* KSbF$_4$ (C2): r²SCAN bulk elastic modulus 20 GPa
* TiFe$_5$ (F$\bar{4}$3m): EAM (force field) bulk elastic modulus 180 GPa
* RuCu$_3$Al$_5$ (I$\bar{4}$m2): PET-OMat-S (machine-learned potential) bulk elastic modulus 109 GPa
* InScBi (P4/nmm): MACE-MPA-0 (machine-learned potential) bulk elastic modulus 37 GPa
* Sc$_2$S$_2$Te (P$\bar{3}$m1): PET-OMat-S (machine-learned potential) bulk elastic modulus 66 GPa
* BaMgTe$_2$ (P4/mmm): r²SCAN bulk elastic modulus 35 GPa
* NbS (Fm$\bar{3}$m): PBEsol bulk elastic modulus 180 GPa
* MgHg2ZnSe4 (R3m): PBEsol bulk elastic modulus 52 GPa
* Ba$_2$HfS$_4$ (Pbam): r²SCAN bulk elastic modulus 51 GPa
* NaLuAg$_2$Cl$_6$ (R3), at 6 GPa: MACE-MPA-0 (machine-learned potential) bulk elastic modulus 57 GPa
* Mn2PbAl (P4/mmm): MACE-MPA-0 (machine-learned potential) (remark: doubtful: it relaxed to a cell whose proportions differ from the given one's by over 8%) bulk elastic modulus 69 GPa
* SnPd2Cu (P4/mmm): r²SCAN bulk elastic modulus 156 GPa
* cubic TaN: SOGGA11 bulk elastic modulus 350 GPa [lab value: TaN (phase not stated): bulk modulus = 288 GPa]
* CdHgZn$_4$Se$_6$ (P3m1): PBEsol bulk elastic modulus 59 GPa
* As4Te3 (R-3m): SevenNet-l3i5 (machine-learned potential) bulk elastic modulus 23 GPa
* AlBa2GeP (#11), constrained to the Ba2AlSnP lattice: PET-OMat-S (machine-learned potential) bulk elastic modulus 20 GPa
* Mn$_2$FeNi$_2$CoAl$_2$ (P$\bar{4}$m2): PBEsol bulk elastic modulus 196 GPa
* Mn$_3$Al$_2$Sn (Cmmm): PBEsol bulk elastic modulus 136 GPa
* MgIn$_2$Se$_4$ (I$\bar{4}$): r²SCAN bulk elastic modulus 30 GPa
* Y4AsP2Se (P2/m): HSE06 bulk elastic modulus 87 GPa
* Y$_2$Sb (P4/nmm): vdW-DF-cx bulk elastic modulus 67 GPa
* Cu3AgZn (C2/c): PBEsol bulk elastic modulus 144 GPa
* BaVO$_3$ (P2$_1$/m): PBEsol bulk elastic modulus 78 GPa
* Cu$_2$HfZr$_2$S$_8$ (C2/m): PET-OMat-S (machine-learned potential) bulk elastic modulus 60 GPa
* PdRu$_8$ (I4/mmm): HSE06 bulk elastic modulus 323 GPa
* BaHOI (P6$_3$mc): PBEsol bulk elastic modulus 29 GPa
* Bi$_2$Sb$_2$S$_3$ (R$\bar{3}$m): PET-OMAD-S+D3(BJ) (machine-learned potential) bulk elastic modulus 50 GPa
* Sc$_2$Co$_4$SnGe (P4/nmm): PET-OMat-S (machine-learned potential) bulk elastic modulus 141 GPa
* Ca2SnTe3 (P-3m1): PBEsol bulk elastic modulus 42 GPa
* Al$_3$NiPt (P3m1): PET-OMat-S (machine-learned potential) bulk elastic modulus 140 GPa
* CoPdPt (Imm2): EAM (force field) bulk elastic modulus 253 GPa
* SnIrF$_6$ (R$\bar{3}$): SevenNet-l3i5 (machine-learned potential) bulk elastic modulus 13 GPa